Simulation summary

According to LDA, monoclinic NaFeHfTe₄ in No. 8 has a total magnetic moment per atom of 0.18 μB/atom. At the PBEsol level, rhombohedral Ta₂CrMn₃ in No. 166 (magnetic moments in a 120° arrangement) shows a total magnetic moment per atom of 0.00 μB/atom.